Simulation summary

crystal; space group; case; functional; remark; result
SnGeSi10; Cm; -3.6% biaxial strain in the (010) plane, other dimensions held; PBE; doubtful; ΔE vs. the undeformed cell 38.60 meV per atom
ZnHgTe2; R3m; +2% equibiaxial strain in (0001), other strain components zero; LDA; -; "ΔE vs. the undeformed cell 8.265 meV per atom; average in-plane normal stress (+ tensile, − compressive) 2.058 GPa"
GaTe; -; freestanding sheet, +2% in-plane uniaxial strain perpendicular to the shortest lattice vector; PBEsol; -; "ΔE vs. the undeformed cell 2.068 meV per atom; uniaxial stress as force per unit width (positive for tension) 1.072 N/m"
MgSiO3; R3c; +1.5% [0001] uniaxial strain; PBE; -; "ΔE vs. the undeformed cell 1.805 meV per atom; stress along the uniaxial loading direction (positive for tension) 4.857 GPa"